r2SCAN+rVV10 predicts that a single O adatom on monolayer MoTe2 (remark: this method missed its lab check on barriers) has a ΔE_hop, easy direction of 0.954 eV.

HSE06-D3(BJ)//r2SCAN+rVV10 predicts that the etch step (*Si)(*SiH)2SiH + H(g) → Si-H-Si, with the radical bridging the two atoms whose bond has parted (H• breaking the Si-Si chain bond) on H/Si(110) at a coverage of one H on every top-layer Si atom (A_cell = 1.25 nm²) (remark: not checked against measurements) has a relative energy of the product (separated reactants = 0) of -0.35 eV.